formula  space group  system  functional  average nearest-neighbor outward relaxation at the defect site [Å]  maximum displacement of a host atom from its unrelaxed position [Å]
FeMn2Sr3O9  P3m1  neutral Mn-site vacancy (site 1 of 2), 45-atom simulation cell  r²SCAN  0.159  0.181
AuPt9Nb2  P4/mmm  neutral Pt-site vacancy (site 1 of 4), 24-atom simulation cell  r²SCAN  -0.006  0.036
NbTa7C4  P3m1  neutral Ta-site vacancy (site 2 of 7), 48-atom simulation cell  r²SCAN  0.062  0.080
Pt3Ag2  P1  neutral Pt vacancy (site 2 of 6), 30-atom cell  r²SCAN  -0.034  0.137
PbCd2Te3  Cm  neutral Te vacancy (site 2 of 6), 36-atom cell  HSE  -0.429  2.182
GaIn2Sc5N8  Cm  neutral In on the Sc site (site 3 of 5), 32-atom simulation cell  r²SCAN  0.040  0.054
Pt3RhCa2  R-3m  neutral Pt-site vacancy, 24-atom simulation cell  r²SCAN  0.010  0.060
SnNi4Sr2Sb3  P-4m2  neutral Sn on the Sr site, 30-atom simulation cell  r²SCAN  -0.032  0.213
GaPt9Mg2  P4/mmm  neutral Pt-site vacancy (site 2 of 4), 24-atom simulation cell  r²SCAN  -0.030  0.123
LaRh4Ge2  P42/mnm  neutral Rh vacancy, 28-atom cell  r²SCAN  -0.017  0.074
GaAg3Y4  R-3m  neutral Ag on the Y site (next to 5 Ag and 3 Ga), 32-atom simulation cell  r²SCAN  -0.003  0.170
Al3ZrHf12  P4/mmm  neutral Hf-site vacancy (site 4 of 5), 32-atom simulation cell  r²SCAN  -0.014  0.101
Sc4RuZn  P4/mmm  neutral Zn-on-Ru antisite, 24-atom cell  r²SCAN  0.050  0.050
magnesium metatitanate (MgTiO3)  P-1  neutral Ti-site vacancy, 30-atom simulation cell  GGA-PBEsol  0.207  0.393
Ag3Pd4Te  I4/mmm  neutral Ag on the Te site, 32-atom simulation cell  r²SCAN  0.022  0.166
Ga2Au8Sb  P-1  neutral Ga on the Au site (8-fold site), 33-atom simulation cell  GGA-PBEsol  -0.027  0.189